Crystal, Case, Method, Remark, Result
amorphous In-Ga-Zn oxide (In:Ga:Zn = 2:3:1), "Ga atom (bonded to 4 O; to 5 O without the defect; 2.46 Å from the defect) at an O vacancy holding two H (charge +2; as one H on metal and a hydroxyl; the missing O was bonded to 1 In and 2 Ga; nearest metals Ga at 2.0 Å, In at 2.0 Å, Ga at 2.5 Å, Zn at 3.5 Å and Ga at 3.5 Å)", r²SCAN, "not checked against measurements; a learned potential made the glass; without the cell's charged background, about 0.2 eV higher per unit of positive charge; with the core hole its sign may differ", initial-state Ga 1s binding-energy shift (relative to its element's mean in the defect-free film) -0.13 eV; initial-state Ga 1s binding-energy shift (relative to the same atom without the defect) 0.32 eV
amorphous ternary oxide containing indium and zinc in a mole ratio of 1 to 1, "O atom (bonded to 3 In and 1 Zn; 3.23 Å from the defect) at an O vacancy holding one H (charge +1; as H on metal; the missing O was bonded to 3 In and 1 Zn; nearest metals In at 2.0 Å, In at 2.3 Å, In at 2.5 Å, Zn at 2.6 Å and Zn at 2.6 Å)", HSE06 on r2SCAN geometries, such values missed their lab check; a learned potential made the glass, quadrupole coupling C_Q of ¹⁷O 2.23 MHz
Si(110) surface covered with adsorbed hydrogen, "reaction SiHCl(g) + H* → SiH2Cl* (insertion in a surface bond) at a surface Si atom, 1.25 nm² cell", transition-state theory on RPBE//r2SCAN+rVV10, not checked against measurements, "log10 of the rate of crossing the barrier in s⁻¹ (from the gas at 1 Torr, per free site, 400 °C) 1.0; log10 of the rate of crossing the barrier in s⁻¹ (from the gas at 1 Torr, per free site, 600 °C) 1.2; log10 of the rate of crossing the barrier in s⁻¹ (from the gas at 1 Torr, per free site, 800 °C) 1.3; log10 of the rate of crossing the barrier in s⁻¹ (from the gas at 1 Torr, per free site, 1000 °C) 1.5"
gaseous C2HF3, name: trifluoroethylene, B2GP-PLYP-D3(BJ)//ωB97X-D3(BJ), the ion is at best metastable, adiabatic electron affinity -0.63 eV
"SiO2(101) (α-cristobalite, single SiOH: 4.9 nm⁻²)", -, r2SCAN ΔSCF on r2SCAN+rVV10 geometries, "its lab check passed, but had no case like this", "core-level Si 2p3/2 binding energy (interior line, about 4 Å deep, from the vacuum level, calibrated to one measured line) 108.64 eV; core-level O 1s binding energy (interior line, about 4 Å deep, from the vacuum level, calibrated to one measured line) 537.97 eV"
Ir(111) with a quarter monolayer of O adsorbed at fcc hollows in a (2×2) pattern, "C atom (bonded to 3 H and C) of intact adsorbed BuSH, coverage 0.98 per nm²", PBEsol ΔSCF on r2SCAN+rVV10 geometries, not checked against measurements, "core-level C 1s binding-energy shift (relative to C bonded to 3 H and C in gaseous BuSH, after adding the adsorbate-free surface's work function) -0.86 eV"
gaseous AsCl2(OEt), name: dichloro(ethoxy)arsine, ωB97X-D3(BJ), -, As-Cl distance (center to ligand) 2.181 Å; As-O distance 1.739 Å; Cl-As-Cl angle 97 degrees; Cl-As-O angle 100 degrees
m-hafnium(IV) oxide, "Ti at the Hf position, charge -1, spin 1/2, about C1 symmetry, nucleus: Hf with 7 O at 2.04 to 2.29 Å, 3.22 Å from the atom with the most spin", DD-PBE0 on HSE06 geometries, hardly checked against measurements for such a metal; the isotropic part lacks core polarization, isotropic ¹⁷⁷Hf hyperfine coupling a 4.15 MHz; axial ¹⁷⁷Hf hyperfine coupling b (A∥ = a + 2b) 0.18 MHz